r2SCAN with hybrid band edges predicts that amorphous Tm0.7La0.3O1.5 on GaN (remark: a learned potential made the glass; this method failed a lab check: barrier for electrons; 4f levels left out) has a ΔE<sub>c</sub> (Tm<sub>0.7</sub>La<sub>0.3</sub>O<sub>1.5</sub> relative to GaN) of 1.441 eV.